We ran transition-state theory on PBE0-D3(BJ) on the gas-phase reaction SeHBr → Se + HBr (remark: not checked against measurements; the products need a change of spin) and found that its log10 of the high-pressure rate constant in s⁻¹ (200 °C) is -9.0, its log10 of the high-pressure rate constant in s⁻¹ (300 °C) is -5.0 and its log10 of the high-pressure rate constant in s⁻¹ (400 °C) is -2.3.
When the gas-phase reaction Mo(O)Et4 → Mo(O)HEt3 + C2H4 is calculated with transition-state theory on ωB97M-V (remark: not checked against measurements), the log10 of the high-pressure rate constant in s⁻¹ (200 °C) is 1.9, the log10 of the high-pressure rate constant in s⁻¹ (300 °C) is 3.8 and the log10 of the high-pressure rate constant in s⁻¹ (400 °C) is 5.1.